DFT (PBEsol) predicts that Bi₂Cu₄CoPd₅ in Cm has a mean density of states in a window of roughly ±0.4 eV centred on EF of 0.666 states/eV per atom, a degree of spin polarisation around EF of -40.91 % and a max. atomic spin moment ms of 1.869 μ_B.
r²SCAN+D3(BJ) gives C₂H₆N₁₀S₂ in P-1 (at 4.5 GPa) a longest N–X distance (X = first-shell neighbor) of 1.355 Å and a relative volume variation of -13.55 %.
revTPSS gives CoSi₂ in C2/m (remark: doubtful: it includes the strain energy of another functional's geometry) an energy per atom referenced to the I4/mcm structure of 39.58 meV atom⁻¹.
DFT (PBEsol) predicts that Cd₅OTe₄ in I-4m2 (at 1 GPa) has a mh* (harmonic average over directions) of 0.681 m0.
SevenNet-l3i5 (machine-learned potential) predicts that Al₂Co₂AuFeTi₂ in P-4m2 (remark: not the ground state; doubtful: it relaxed to a cell whose proportions differ from the given one's by over 8%) has a c44 of 64.84 GPa, a Poisson's ratio (Voigt–Reuss–Hill average) of 0.359, a longitudinal sound velocity vl (polycrystalline) of 5.053 km s⁻¹, a shear sound speed (polycrystalline) of 2.371 km s⁻¹ and a θD^el of 335.2 K.
r2SCAN meta-GGA predicts that HfScIr2 in P42/mmc (+1.2% uniaxial strain along [100]) has a theoretical band gap Eg of 0.00 eV.
r2SCAN meta-GGA predicts that Al₃P₂Sb in Immm has a mass density of 3.949 g cm⁻³, a mean NN distance of 2.490 Å, a cell length a of 3.583 Å, a unit cell dimension b of 5.340 Å, a unit-cell edge length c of 11.63 Å and a ⟨d⟩ from the P site to its 6 NNs of 2.574 Å.
r2SCAN meta-GGA predicts that TaNi7 in Fm-3m has a mean density of states in a window of roughly ±0.2 eV centred on EF of 0.860 states/eV per atom, a degree of spin polarisation around EF of -75.38 % and a max. atomic spin moment ms of 0.970 μ_B.